a calculation of effective masses (r2SCAN on HSE06's structure, without spin-orbit coupling) predicts that ZnCdGe$_2$O$_6$ (C2/c, No. 15) has an energy separation between the VBM and the opposite-spin valence band edge of 0.00 eV.
a calculation of effective masses (r2SCAN on HSE06's structure, without spin-orbit coupling) gives cubic barium metastannate (Pm$\bar{3}$m, No. 221) an energy separation between the VBM and the opposite-spin valence band edge of 0.00 eV.